With a mean-field microkinetic model on optB88-vdW//rev-vdW-DF2 (worse than guessing on published processes), we obtain for thermal ALD Co from (C5H5)Co(CO)2 and O2 on Co(0001) substrates (doses: 10 Pa for 2 s then 100 Pa for 10 s, with 5 s purges) (remark: this model missed its lab check; the growth of metal is probably false, as such processes give oxides; the model has no sink for the precursor's carbon, so any that stays limits growth; self-limited growth) a net Co growth per cycle (400 °C) of 4.2 atoms/nm².
With a mean-field microkinetic model on optB88-vdW//rev-vdW-DF2 (worse than guessing on published processes), we obtain for thermal-mode ALD of CoSi2, step 1 Co(CH2CHCH2)(CO)3, step 2 SiH4, on the Si-terminated CoSi2(111) growth surface (doses: 10 Pa for 2 s then 100 Pa for 10 s, with 5 s purges) (remark: this model missed its lab check; growth from the precursor alone may be false; the model has no sink for the precursor's carbon, so any that stays limits growth; unlimited, CVD-like growth from an endless supply of gas, with solid C favoured) a net Co growth per cycle (300 °C) of 1.6 atoms/nm² and a net Si growth per cycle (300 °C) of 3.2 atoms/nm².
Calculations on thermal ALD of CoSi on Co/Si-terminated CoSi(100) from Co(acac)2, then Si3H8 (doses: 10 Pa for 2 s then 100 Pa for 10 s, with 5 s purges, acac: acetylacetonate) with a mean-field microkinetic model on rev-vdW-DF2 (worse than guessing on published processes) (remark: this model missed its lab check; growth from the precursor alone may be false; the model has no sink for the precursor's carbon, so any that stays limits growth; no growth of CoSi, with solid SiO2 favoured; that may be false, as this functional puts deposition too far uphill) yield a net Co growth per cycle (100 °C) of 0.0057 atoms/nm², a net Si growth per cycle (100 °C) of 0.011 atoms/nm², a net Co growth per cycle (300 °C) of 0.00 atoms/nm² and a net Si growth per cycle (300 °C) of 0.0070 atoms/nm².